With DFT (r2SCAN), we obtain for ScHfFeNi [No. 99] an electrons per atom (filled shells, Ni 3d) of 8.8 and a band centre from the Fermi level (filled shells, Ni 3d) of -2.27 eV.
Calculations on Sr2Pd3SnAs4 [No. 115] with DFT (r2SCAN) yield an electrons per atom (filled shells, Pd 4d) of 9.3, a band centre from the Fermi level (filled shells, Pd 4d) of -3.38 eV, an electrons per atom (filled shells, Sn 5s) of 1.5, a band centre from the Fermi level (filled shells, Sn 5s) of -7.40 eV, an electrons per atom (filled shells, Sn 5p) of 2.4 and an electrons per atom (filled shells, As 4s) of 1.7.
Calculations on C6H13Cl2NO2PtS [No. 2] with r²SCAN+rVV10 yield an electrons per atom (filled shells, C 2p) of 3.1, a band centre from the valence band top (filled shells, C 2p) of -4.84 eV, an electrons per atom (filled shells, O 2p) of 4.6, a band centre from the valence band top (filled shells, O 2p) of -3.49 eV, an electrons per atom (filled shells, S 3p) of 2.4 and a band centre from the valence band top (filled shells, S 3p) of -6.23 eV.
With DFT (r2SCAN), we obtain for Ti3W [No. 11] an electrons per atom (filled shells, Ti 3d) of 2.9, a band centre from the Fermi level (filled shells, Ti 3d) of -1.23 eV, an electrons per atom (filled shells, W 5d) of 5.2 and a band centre from the Fermi level (filled shells, W 5d) of -2.08 eV.
Calculations on Ti2Ni9Ir [No. 12] with DFT (r2SCAN) yield an electrons per atom (filled shells, Ti 3d) of 2.9, a band centre from the Fermi level (filled shells, Ti 3d) of -2.75 eV, an electrons per atom (filled shells, Ni 3d) of 8.8, a band centre from the Fermi level (filled shells, Ni 3d) of -2.06 eV, an electrons per atom (filled shells, Ir 5d) of 8.1 and a band centre from the Fermi level (filled shells, Ir 5d) of -3.63 eV.
Calculations on Ba8Sr6Ni [No. 148] with DFT (r2SCAN) yield an electrons per atom (filled shells, Ba 5p) of 6.0, a band centre from the Fermi level (filled shells, Ba 5p) of -14.59 eV, an electrons per atom (filled shells, Ni 3d) of 9.2 and a band centre from the Fermi level (filled shells, Ni 3d) of -1.62 eV.
With DFT (r2SCAN), we obtain for CaFeIrSi2 [No. 119] an electrons per atom (filled shells, Fe 3d) of 6.9, a band centre from the Fermi level (filled shells, Fe 3d) of -2.37 eV, an electrons per atom (filled shells, Ir 5d) of 8.2, a band centre from the Fermi level (filled shells, Ir 5d) of -3.56 eV, an electrons per atom (filled shells, Si 3p) of 3.2 and a band centre from the Fermi level (filled shells, Si 3p) of -3.72 eV.
With r²SCAN+U+rVV10, we obtain for NaSrMnBr5 [No. 15] an electrons per atom (filled shells, Mn 3d) of 5.2, a band centre from the valence band top (filled shells, Mn 3d) of -2.83 eV, an electrons per atom (filled shells, Br 4p) of 5.7 and a band centre from the valence band top (filled shells, Br 4p) of -1.38 eV.
With DFT (r2SCAN), we obtain for Ba6Mg23 [No. 225] an electrons per atom (filled shells, Ba 5p) of 6.0 and a band centre from the Fermi level (filled shells, Ba 5p) of -14.08 eV.
With DFT (r2SCAN), we obtain for LiYGe2O6 [C2/c] an electrons per atom (filled shells, Y 4d) of 1.1, a band centre from the valence band top (filled shells, Y 4d) of -2.36 eV, an electrons per atom (filled shells, Ge 4s) of 0.5, a band centre from the valence band top (filled shells, Ge 4s) of -6.85 eV, an electrons per atom (filled shells, Ge 4p) of 1.0 and a band centre from the valence band top (filled shells, Ge 4p) of -3.59 eV.
Calculations on Ba4AuAsO [No. 63] with r²SCAN+rVV10 yield an electrons per atom (filled shells, Ba 5p) of 5.9, a band centre from the Fermi level (filled shells, Ba 5p) of -14.18 eV, an electrons per atom (filled shells, Au 5d) of 9.8, a band centre from the Fermi level (filled shells, Au 5d) of -4.56 eV, an electrons per atom (filled shells, As 4s) of 1.8 and a band centre from the Fermi level (filled shells, As 4s) of -9.86 eV.
Calculations on La4NiSn2 [No. 11] with DFT (r2SCAN) yield an electrons per atom (filled shells, Sn 5s) of 1.4, a band centre from the Fermi level (filled shells, Sn 5s) of -7.12 eV, an electrons per atom (filled shells, Sn 5p) of 3.0 and a band centre from the Fermi level (filled shells, Sn 5p) of -1.72 eV.